DFT results

monoclinic MoIr5 (space group P2/m, no. 10) | r²SCAN+rVV10 | computed energy gap: 0.00 eV
cubic CuSi (space group Pm-3m, no. 221) | PBEsol | D(E) averaged from about 0.2 eV below to about 0.2 eV above EF: 0.393 states/eV per atom | average vF: 11.93 10⁵ m/s
tetragonal Ag4CuAu3Bi4 (space group I-42m, no. 121) | HSE06 | ΔHf: 0.02 eV per atom
orthorhombic SrLaPd6Au4 (space group Immm, no. 71) | r²SCAN+SOC | ΔHf: -0.60 eV per atom
Ba3SrAg4Se6 (space group Cm) | PBEsol | mean atomic volume: 26.6 Å³ per atom
tetragonal ordered RbCaP0.5As0.5 (space group P4mm, no. 99) | PET-OMat-S (machine-learned potential) | single-crystal elastic constant C44: 6.72 GPa | Poisson's ratio (Hill): 0.280 | longitudinal wave speed cL in a polycrystal: 3.561 km/s | transverse elastic wave velocity in the polycrystal: 1.969 km/s | elastic Debye temperature θD: 200.3 K
hexagonal WSTe (space group P-6m2, no. 187) | r²SCAN+D3(BJ) | ΔHf: -0.45 eV per atom
rhombohedral Ag2SnSb (space group R-3m, no. 166) | r2SCAN (remark: doubtful: it relaxed to a cell whose proportions differ from the given one's by over 8%) | lowest optical phonon frequency at Γ (imaginary shown as negative): 57.53 1/cm
CsNa2ScP2O8 (space group P-3m1) | HSE06 | mean atomic volume: 13.8 Å³ per atom
orthorhombic CuGaSeTe (space group I212121, no. 24), ε_biax = +0.8% in the (100) plane | vdW-DF3-opt2 | mean atomic volume: 24.9 Å³ per atom
monoclinic Ag2CO3, at 10 GPa | LDA | computed min. direct gap: 1.263 eV
rhombohedral PbCd5Se6 (space group R3, no. 146) | PBEsol (remark: without LO-TO splitting) | highest optical phonon frequency at Γ: 191 1/cm
HfCu3S4 (space group I-42m) | PBEsol | B0: 87 GPa
HfTiSe2Te2 (space group P3m1), +2% biaxial strain in the (0001) plane | LDA | mean atomic volume: 24.6 Å³ per atom
tetragonal MnCoAl (space group P4/nmm, no. 129) | PBEsol+SOC | D(E) averaged from about 0.2 eV below to about 0.2 eV above EF: 0.858 states/eV per atom | max. atomic spin moment ms: 1.351 μB | maximum absolute local orbital moment: 0.042 μB
tetragonal ZnSiN2 (space group I-42d, no. 122) | TASK | electron band mass: 0.36 mₑ
tetragonal Na2CdGeSe4 (space group I-42m, no. 121) | r2SCAN | D_calc: 4.651 g/cc | average nearest-neighbour interatomic distance: 2.611 Å | a-axis lattice constant: 7.603 Å | lattice parameter c: 6.756 Å | average distance from the Na site to its 14 nearest neighbors: 3.444 Å
trigonal SrNi2F6 (space group P-31m, no. 162) | PET-OMat-S (machine-learned potential) | GH: 28.62 GPa | Young's modulus (Voigt–Reuss–Hill average): 75.68 GPa | single-crystal elastic constant C11: 114.7 GPa | single-crystal elastic constant C12: 58.30 GPa | single-crystal elastic constant C13: 54.39 GPa | single-crystal elastic constant C33: 84.11 GPa
tetragonal CaCu2SiS4 (space group I-42m, no. 121), uniaxial strain ∥ [100]: +0.8% | r2SCAN | ΔE vs. the undeformed cell: 0.176 meV atom⁻¹ | uniaxial stress σ (positive in tension): 0.369 GPa
TiSn (space group P6/mmm) | PBEsol | ΔHf: -0.30 eV per atom
orthorhombic Ag2In (space group Cmcm, no. 63), +1.5% equibiaxial strain in (001), other strain components zero | r2SCAN (remark: doubtful: the k-mesh, or the interpolation on it, may be too coarse) | lowest optical phonon frequency at Γ (imaginary shown as negative): 58.98 1/cm
rhombohedral KLaSSe (space group R3m, no. 160) | r2SCAN | static dielectric constant κ: 11.9
tetragonal Hf4FeNi (space group P4/mmm, no. 123) | HSE12 | computed energy gap: 0.00 eV
monoclinic InGaB2N3Sb (space group Cm, no. 8) | r2SCAN | ΔHf: -0.36 eV per atom